Simulation summary

Compound & Theory & Result \\
\hline
VN(100) (Fm$\bar{3}$m)/TiN(100) (Fm$\bar{3}$m) & r2SCAN+rVV10 & work of separation 3.63 J/m²; shortest nearest-neighbour distance across the interface 2.05 Å; work function difference (VN minus TiN) 0.86 eV \\
CaF$_2$(110) (Fm$\bar{3}$m) on top of ZnS(110) (F$\bar{4}$3m) & r2SCAN+rVV10 with HSE06 band edges & valence band offset ΔE$_v$ (positive if lower in ZnS) -4.32 eV; conduction band offset ΔE$_c$ (positive if lower in ZnS) 1.77 eV \\